Computed values

Crystal & Space group & System & Theory & Remark & Result \\
\hline
RhAl & Pm-3m & Cd migration by the vacancy mechanism, on Rh's site, paired with a vacancy of Rh, rich limits set by the pure elements or spontaneous vacancies, ignoring other compounds & RPBE on r2SCAN geometries & the same calculation in r2SCAN missed its lab check; may not be converged with the cell's size; an upper bound; diffusion in real samples may be far faster & activation energy of diffusion with equilibrium vacancies (Rh-rich) 4.50 eV; activation energy of diffusion with equilibrium vacancies (Al-rich) 2.91 eV \\
CoSi2 & Fm-3m & Pd migration by the vacancy mechanism, starting from Pd on Si's site and a vacancy of Si, whose lowest pair has Pd moved to Co's site, rich limits set by the pure elements or spontaneous vacancies, ignoring other compounds & RPBE on r2SCAN geometries & the same calculation in r2SCAN missed its lab check; a structure wasn't relaxed in its final electronic state; an upper bound; diffusion in real samples may be far faster & activation energy of diffusion with equilibrium vacancies (Co-rich) 2.20 eV; activation energy of diffusion with equilibrium vacancies (Si-rich) 2.82 eV \\